Simulation summary

- Sc2IrAgAl4 in Pm: r2SCAN lattice parameter a 4.196 Å, cell length b 6.807 Å, lattice constant c 5.337 Å, ρ_calc 5.897 g/cc, average nearest-neighbour interatomic distance 2.602 Å, mean bond length at the Ag site for 9-fold coordination 2.708 Å
- Al7Cu2Hf3 in R-3m: MACE-MPA-0 (machine-learned potential) mean atomic volume 16.3 A^3/atom
- CuGe6Y2 in Amm2: PET-OMAD-S (machine-learned potential) mean atomic volume 18.9 A^3/atom
- Se2Te in R-3m: HSE06+D3 lattice parameter a 3.912 Å, lattice constant c 37.55 Å, ρ_calc 5.717 g/cc, average nearest-neighbour interatomic distance 2.791 Å, average layer spacing d_avg 6.258 Å
- Al4As3In2P3 in P3m1, gallium dopant on an indium site (next to 3 As and 1 P), substitution level 1/8: HSE06 substitutional energy -0.48 eV
- Au2Bi3 in P63/mmc: HSE06 (remark: doubtful: it includes the strain energy of another functional's geometry) ΔE_f -0.01 eV per atom
- Mo2S6Sn in P3m1: vdW-DF3-opt2 calculated ε(lowest unoccupied) − ε(highest occupied) 0.000 eV
- aluminum tetraoxycarbide in Cmc21, bromine dopant on an oxygen site (site 2 of 3), substitution level 1/16: LDA (remark: doubtful: the moment doesn't fit the electron count, so bands are partly filled on this k-mesh) cell spin magnetic moment 0.775 μB, maximum site-projected spin moment 0.059 μB
- AgTlO2 in R-3m, (11-20) surface, 3.4 Å film: r2SCAN E_vac − E_CBM 4.74 eV
- CaZrO3 in Cmcm: r2SCAN calculated minimum direct band gap 3.696 eV
- Al4CoCu3(110) slab in P4/mmm, 4.1 Å thin film: PBEsol net spin moment 0.07 μB per atom
- Ca2Ag4Al5 in Fmmm, neutral Ca vacancy, 33-atom cell, from the pure elements: r2SCAN E_f 2.85 eV